crystal; symmetry; case; functional; specific surface energy [J m-2]
Sc8O7N; R-3m; (10-17) surface; r²SCAN; 1.3
GdTa₃O₆; P6₃22; (0001) surface; r²SCAN; 1.6
Pd2Pt8As3Se5; P1; (101) surface; r²SCAN; 0.9
Mg₂AlSbN₄; Pmn2₁; (1 2 0) surface; r²SCAN; 1.6